compound	functional	remark	ΔE<sub>v</sub> (film relative to the substrate) [eV]	ΔE<sub>c</sub> (film relative to the substrate) [eV]
C2/c LaNbO<sub>4</sub> (010)/I4<sub>1</sub>/a BaMoO<sub>4</sub> (112) junction	r2SCAN+rVV10 with HSE06 band edges	-	0.413	0.150
Pmn2<sub>1</sub> Cu<sub>2</sub>MgSiS<sub>4</sub> (010)/P-3m1 Ge<sub>2</sub>Sb<sub>2</sub>Te<sub>5</sub> (0001) junction	r2SCAN+rVV10 with HSE06 band edges	-	-1.29	1.49
I-42d CuAlS2(101) on Pm-3m SrTiO3(110)	r2SCAN+rVV10 with HSE06 band edges	-	2.44	2.24
Pm-3m KMgF<sub>3</sub> (100)/I-42d CuInSe<sub>2</sub> (110) junction, fit 2	r2SCAN+rVV10 with HSE06 band edges	-	-4.52	4.53
Fm-3m BaO (100)/P3m1 CuScS<sub>2</sub> (11-20) junction	r2SCAN+rVV10 with HSE06 band edges	-	-1.31	0.0713
P-62m SrAs(10-10) on Fm-3m PbS(100)	r2SCAN+rVV10 with HSE06 band edges	-	0.350	0.478
P4<sub>2</sub>/mnm ZnF<sub>2</sub> (100)/Fm-3m SrS (100) junction	r2SCAN+rVV10 with HSE06 band edges	-	-3.21	-0.470
F-43m SiC (110)/Pnma GeSe (001) junction	r2SCAN+rVV10 with HSE06 band edges	-	-1.08	-0.185
R3m InSe (0001)/F-43m BeTe (110) junction, fit 3	r2SCAN+rVV10 with HSE06 band edges	-	-0.139	-1.40
F-43m CdS (110)/R-3m CuAlO<sub>2</sub> (01-12) junction	r2SCAN+rVV10 with HSE06 band edges	-	-0.417	-1.80
Cmcm La<sub>3</sub>TaO<sub>7</sub> (110)/R-3m KTbS<sub>2</sub> (0001) junction	r2SCAN+rVV10 with HSE06 band edges	4f levels left out	-0.191	1.60
P6<sub>3</sub>/mmc MoS<sub>2</sub> (0001)/R-3m NaScO<sub>2</sub> (0001) junction	r2SCAN+rVV10 with HSE06 band edges	-	-0.384	-4.72
P4<sub>2</sub>/mnm MnO<sub>2</sub> (100)/P4mm BaTiO<sub>3</sub> (100) junction	r2SCAN+rVV10 with HSE06 band edges	-	0.195	-1.31
P-3m1 Ge2As2Te5(0001) on I4/mmm BaO2(110)	r2SCAN+rVV10 with HSE06 band edges	-	0.820	-2.59
Pa-3 SrN<sub>2</sub>O<sub>6</sub> (110)/I-42d AgAlTe<sub>2</sub> (110) junction	r2SCAN+rVV10 with HSE06 band edges	-	-4.48	-0.665
P63/mmc YSF(10-10) on Pm-3m PbTiO3(110)	r2SCAN+rVV10 with HSE06 band edges	-	1.15	1.98